r2SCAN gives an In atom (bonded to 6 O; to 5 O without the defect; 3.38 Å from the defect) at an O vacancy holding one H (charge +1; as H on metal; the missing O was bonded to 3 In and 1 Ga; nearest metals Ga at 1.7 Å, In at 2.2 Å, In at 2.5 Å, Ga at 3.3 Å and In at 3.4 Å) in indium gallium oxide (amorphous, 3 In per 1 Ga) (remark: such values missed their lab check, which had only other elements; a learned potential made the glass) a quadrupole coupling constant C_Q of ¹¹⁵In of -243 MHz and an EFG asymmetry parameter η of 0.81.

LAK on r2SCAN geometries predicts that an In atom (bonded to 6 O; to 5 O without the defect; 2.73 Å from the defect) at interstitial H (charge +1; as a hydroxyl; nearest metals Zn at 2.4 Å, In at 2.7 Å, Ga at 2.8 Å, In at 2.8 Å and Zn at 3.0 Å) in amorphous In-Ga-Zn-O (In:Ga:Zn = 5:1:3) (remark: such values missed their lab check, which had only other elements; a learned potential made the glass) has a quadrupole coupling constant C_Q of ¹¹⁵In of -206 MHz.

r2SCAN predicts that an In atom (bonded to 6 O; 2.72 Å from the defect) at an O vacancy holding two H (charge +2; as one H on metal and a hydroxyl; the missing O was bonded to 2 In, 1 Ga and 1 Zn; nearest metals Ga at 1.8 Å, In at 2.2 Å, Zn at 2.5 Å, In at 2.5 Å and In at 3.6 Å) in amorphous In-Ga-Zn-O (In:Ga:Zn = 2:3:1) (remark: such values missed their lab check, which had only other elements; a learned potential made the glass; the sign means little, as η is near 1) has a quadrupole coupling constant C_Q of ¹¹⁵In of 282 MHz and an EFG asymmetry parameter η of 0.90.

r2SCAN gives an In atom (neighbours O at 2.15, 2.16, 2.22, 2.33, 2.38 and 2.63 Å; H at 1.82 Å; nearest metal Ga at 3.12 Å; 1.82 Å from the defect) at an O vacancy holding one H (charge +1; as H on metal; the missing O was bonded to 2 In and 1 Ga; nearest metals In at 2.0 Å, In at 2.1 Å, Ga at 2.8 Å, In at 3.1 Å and Ga at 3.2 Å) in indium gallium oxide (amorphous, 2 In per 1 Ga) (remark: such values missed their lab check, which had only other elements; a learned potential made the glass; includes a lasting rearrangement of the glass) a quadrupole coupling constant C_Q of ¹¹⁵In of -253 MHz and an EFG asymmetry parameter η of 0.68.

HSE06 on r2SCAN geometries gives an In atom (bonded to 5 O; 3.77 Å from the defect) at an O vacancy (charge 0; the missing O was bonded to 1 In, 1 Ga and 1 Zn; nearest metals Ga at 1.8 Å, In at 2.1 Å, Zn at 2.4 Å, Ga at 2.8 Å and Ga at 3.2 Å) in amorphous InGaZnO4 (remark: such values missed their lab check, which had only other elements; a learned potential made the glass; it may ionize in a larger cell) a quadrupole coupling constant C_Q of ¹¹⁵In of 121 MHz.

LAK on r2SCAN geometries predicts that an In atom (bonded to 6 O; 2.43 Å from the defect) at interstitial H (charge -1; as a hydroxyl; nearest metals Zn at 2.0 Å, In at 2.4 Å, In at 2.7 Å, In at 2.7 Å and In at 3.0 Å) in indium zinc oxide (amorphous, 1 In per 1 Zn) (remark: such values missed their lab check, which had only other elements; a learned potential made the glass; metals trap two of the electrons, and in HSE06 such forms are almost never as stable as charge +1) has a quadrupole coupling constant C_Q of ¹¹⁵In of -70 MHz.

LAK on r2SCAN geometries gives an In atom (bonded to 5 O at 2.07 to 2.28 Å) in amorphous In-Ga-Zn-O (In:Ga:Zn = 10:1:1) (non-defective cell, melt-quench realization 2) (remark: such values missed their lab check, which had only other elements; a learned potential made the glass) a quadrupole coupling constant C_Q of ¹¹⁵In of 130 MHz.

LAK on r2SCAN geometries predicts that an In atom (neighbours O at 2.15, 2.16, 2.16, 2.28 and 2.35 Å; H at 1.93 Å; nearest metal Ga at 3.14 Å; 1.93 Å from the defect) at an O vacancy holding two H (charge +2; as one H on metal and a hydroxyl; the missing O was bonded to 4 In; nearest metals In at 2.1 Å, In at 2.3 Å, In at 2.6 Å, In at 2.6 Å and In at 3.3 Å) in amorphous In-Ga-Zn-O (In:Ga:Zn = 4:2:3) (remark: such values missed their lab check, which had only other elements; a learned potential made the glass) has a quadrupole coupling constant C_Q of ¹¹⁵In of 191 MHz and an EFG asymmetry parameter η of 0.87.